DFT results

When a lone Ru adatom on an Ni-doped Ru(0001) surface (1/4 of top-layer sites substituted) is calculated with transition-state theory on RPBE with r2SCAN+rVV10's prefactor (remark: not checked against measurements; the added element's arrangement is assumed), the per-path rate constant for hopping in the lowest-barrier direction at 25 °C is 0.0031 s⁻¹, the per-path rate constant for hopping in the lowest-barrier direction at 100 °C is 3.6 s⁻¹, the per-path rate constant for hopping in the lowest-barrier direction at 250 °C is 11000 s⁻¹ and the per-path rate constant for hopping in the lowest-barrier direction at 400 °C is 970000 s⁻¹.
We ran RPBE on the Σ5 (210)[001] symmetric tilt CSL boundary in L1₂ Al3Sc with Al substituted by Cu (1.12 nm² per solute atom) (remark: not checked against measurements) and found that its Rice-Wang ΔW_sep per solute, most favorable free-surface site on either side of the fracture (< 0 embrittling) is 0.54 eV.
We ran LAK on r2SCAN geometries on a Zn atom (bonded to 5 O at 1.93 to 2.47 Å) in amorphous gallium zinc oxide with an atomic Ga:Zn ratio of 5:1 (melt-quench model no. 1, without defects) (remark: such values missed their lab check; a learned potential made the glass) and found that its QCC C_Q for Zn-67 is 17.3 MHz.
When the reaction Si-CH3 + HBr → Si-Br + CH4 of one molecule with one Si-CH3 bond in a-SiCN:H (39 at.% H, Si36N22C28H54) (at one 1.87 Å bond picked as typical, with the attacked Si bonded to 1 H and 3 C, and the leaving C to 3 H and 1 Si at angles of 105°, 113° and 114° to the bond, in the product) is calculated with r2SCAN+rVV10 (remark: the glass is a bond-switching model), the distance between the attacked Si and the Br of the molecule is 2.27 Å.
When an In atom (bonded to 6 O; 3.31 Å from the defect) at interstitial H (charge -1; as a hydroxyl; nearest metals Zn at 2.2 Å, Zn at 2.4 Å, Zn at 2.4 Å, In at 2.6 Å and Zn at 2.7 Å) in amorphous indium zinc oxide with an atomic In:Zn ratio of 1:3 is calculated with LAK on r2SCAN geometries (remark: such values missed their lab check, which had only other elements; a learned potential made the glass; it may ionize in a larger cell; metals trap two of the electrons, and in HSE06 such forms are almost never as stable as charge +1; includes a lasting rearrangement of the glass), the indium-115 quadrupolar coupling C_Q is -287 MHz.
When gaseous SnCl2(OH) (name: dichloro(hydroxo)tin) is calculated with ωB97X-D3(BJ), the zero point energy (ZPE) is 0.415 eV, the lowest vibrational frequency in the harmonic approximation is 98 cm⁻¹ and the harmonic wavenumber of the highest-frequency mode is 3864 cm⁻¹.
When the aqueous cleavage of the Ga-O bond of Ga(OH)2(H2O)-OGa(OH)2(H2O) (a cluster model of Ga2O3) by H2PO4⁻ (3 further explicit waters, etchant at 1 mol/L, a path on which the metal first binds the new group) is calculated with LC-ωPBE-D3(BJ)/SMD//B3LYP-D4 (remark: this method missed its lab check; includes the metal's uptake of water; the metal may hold too few waters; forms with a further bridge, which can be much lower, were left out), the relative Gibbs energy of the pre-reactive complex (25 °C, separated reactants as zero) is -22.5 kJ/mol, the ΔG_TS1 relative to the sum of the isolated reactants (Ga–O bond making, T = 25 °C) is 5.3 kJ/mol, the Gibbs free energy change from the separated reactants to the bond-intact intermediate bearing a new non-water ligand on the metal center at 25 °C is -39.2 kJ/mol, the ΔG‡(TS2) with respect to the separated reactants for Ga–O bond scission at 25 °C is -15.4 kJ/mol and the ΔGPC relative to isolated reactants (T = 25 °C) is -21.0 kJ/mol.
When anatase-phase TiO2 with 2 Ti replaced by Al and 2 O replaced by F in a cell of 8 formula units (relaxed to zero stress, lowest-energy configuration sampled, SG P2221) is calculated with r2SCAN+rVV10 (remark: not checked against measurements), the oxygen character of the valence-band-edge states is 0.96 and the normalised weight w_Ti at the conduction band edge is 0.98.
When the bond-cleaving attack of HF, accompanied by HCl, on the Si–N bond of the Si3N4 cluster model Si(OH)3-N(SiH3)2 in water (with 3 extra water molecules treated explicitly, 1 mol L⁻¹ preassembled etchant, via an associative pathway) is calculated with ωB97M-V/SMD//B3LYP-D4 (remark: this method missed its lab check; the change with temperature is unreliable; ωB97M-V's Si-N barriers are far below those from measured etch rates), the ΔG‡(80 °C, largest rise from reactants or any earlier minimum) is 61.0 kJ/mol and the base-10 logarithm of the per-bond Eyring rate in s⁻¹ at 80 °C and a pre-associated etchant concentration of 1 mol L⁻¹ is 3.8.
We ran rev-vdW-DF2//r2SCAN+rVV10 on the reaction 1/2 Cl2(g) → Cl(surface) on initially bare Al(111), after adsorbing 14.5 Cl per nm² (0.83 nm² cell) (remark: r2SCAN+rVV10 missed its lab check; a rebuilt layer, which a real surface needn't reach) and found that its avg. reaction energy, zero to current coverage is -2.18 eV and its mean ΔE_rxn from 10.9 nm⁻² up to this coverage is -2.11 eV.
We ran DFT-r2SCAN on an O atom (bonded to 2 In and 1 Ga; 2.93 Å from the defect) at an O vacancy holding one H (charge -1; as H on metal; the missing O was bonded to 1 In and 2 Ga; nearest metals Ga at 1.9 Å, Ga at 2.0 Å, In at 2.2 Å, In at 3.1 Å and Ga at 3.2 Å) in amorphous indium gallium oxide with an atomic In:Ga ratio of 1:1 (remark: not checked against measurements; a learned potential made the glass; it may ionize in a larger cell; metals trap two of the electrons, and in HSE06 such forms are almost never as stable as charge +1; without the cell's charged background, about 0.2 eV higher per unit of positive charge; with the core hole its sign may differ) and found that its initial-state contribution to the O 1s binding energy shift from the average over O atoms in the defect-free film is -0.34 eV and its change in the atom's initial-state O 1s binding energy on introducing the defect is 0.10 eV.
We ran PBEsol on rescaled r2SCAN geometries on a free-standing 0.82 nm diameter [100] nanowire of RhAl [Pm-3m] (12 atoms per repeat, as Al6Rh6) and found that its density of states at the Fermi level is 0.466 states/(eV atom).